Calculated properties

Within DFT (r2SCAN), Cu$_{2}$ZnGeTeS$_{3}$ (Cm) is found to have a net spin moment of 0.00 μB/atom.
Within DFT (r2SCAN), Gd$_{3}$GaO$_{6}$ (Cmc2$_{1}$) is found to have a formation energy per atom of -3.35 eV/atom.
Na2Zn2Al (Immm) was studied in r²SCAN, with independent particles, where its Im(ñ) of the film at 193 nm equals 1.52 and its refractive index n of the film at 193 nm equals 0.43.
NaBeAs (P6$_{3}$/mmc) was studied in hybrid DFT (HSE06), where its net spin moment equals 0.00 μB/atom.
Within hybrid DFT (HSE06), BaTi$_{4}$O$_{9}$ (Pmmn) is found to have a calculated direct band gap of 4.68 eV.
Within r²SCAN+rVV10, InGeTe (R-3m) (temperature: 300, grain: 1) (remark: without scattering by electrons) is found to have a phonon thermal conductivity κ$_{ph}$ in the direction where it is highest, from the Boltzmann equation with r2SCAN at 300 K of 13.42 W/(m K), a r2SCAN-BTE orientationally averaged lattice thermal conductivity at 300 K in the isotopically pure limit of 10.04 W/(m K), a lattice thermal conductivity along the a axis at 300 K from the Boltzmann transport equation with r2SCAN of 13.42 W/(m K) and a b-axis lattice thermal conductivity at 300 K from the Boltzmann transport equation with r2SCAN of 13.42 W/(m K).
Within r²SCAN+rVV10, Sc$_{3}$N$_{2}$S(20-21) (P6$_{3}$/mmc) is found to have a surface energy γ of 1.84 J m⁻².
La$_{3}$ZnCl$_{3}$ (I4$_{1}$32) was studied in r²SCAN, from the optical spectrum, where its intraband plasma frequency equals 0.91 eV.
Within DFT (r2SCAN), TaWB(150) (Cmcm) is found to have a surface energy γ of 3.59 J m⁻².
Within G0W0 from r²SCAN, before the exciton, Sc$_{2}$MoO$_{6}$ (P4$_{2}$/mnm) is found to have a calculated G0W0 band gap without excitonic effects of 3.22 eV.
LaBO$_{3}$ (Pnma) was studied in r²SCAN+rVV10, where its formation energy per atom equals -3.39 eV/atom.
CdZnTe$_{2}$ (I-42d) was studied in G0W0 from HSE06 with spin-orbit coupling, where its E$_{inv}$ (G0W0, negative for inverted bands) equals 1.88 eV and its G₀W₀ margin of the topological class equals 1.88 eV.